When a neutral Cu vacancy defect in MnCuZn<sub>6</sub> in P4/mmm, tetragonal (periodic cell with 32 atoms) is calculated with r2SCAN meta-GGA, the mean outward shift of the defect site's first shell of neighbours is -0.038 Å and the largest shift of a host atom is 0.090 Å. We ran LC-ωPBE on HfZrS<sub>4</sub> in C2/c, monoclinic and found that its onset of strong absorption (10 per μm) is 7.472 eV, its reflectance at 589 nm is 13.91 %, its refractive index at 589 nm is 2.190, its extinction coefficient at 589 nm is 0.000, its refractive index at 193 nm is 2.697 and its extinction coefficient at 193 nm is 0.000. We ran HSE06 hybrid DFT on the (110) BaSrCdPBi surface in Cmc2<sub>1</sub>, orthorhombic (thickness t = 13.3 Å) and found that its theoretical band gap is 0.9 eV. When Pt<sub>2</sub>Al in Pnma, orthorhombic is calculated with GGA-PBEsol, the elastic Debye temperature is 283.2 K. We ran HISS on the (001) facet of scheelite-type barium molybdate(VI) (thickness t = 12.6 Å) (remark: doubtful: it includes the strain energy of another functional's geometry) and found that its surface energy is 0.4 J/m2. We ran HSE06 hybrid DFT on the (001) Co<sub>8</sub>Cu surface in I4/mmm, tetragonal (thickness t = 5.2 Å) and found that its theoretical band gap is 0.0 eV. We ran SevenNet-l3i5 (machine-learned potential) on Sr4Cu4SOSe2F4 in No. 107 (remark: doubtful: the cell and its end members may not have kept one structure) and found that its energy of mixing from Sr2Cu2SSeF2 and Sr2Cu2OSeF2 in the P4mm structure is 0.466 meV/atom. We ran MS-PBEl on Au at the Pd position (site 1 of 2) in α-NbPd<sub>3</sub> (1-in-27 replacement) and found that its density of states within about 0.4 eV of the Fermi level is 0.478 states/eV per atom.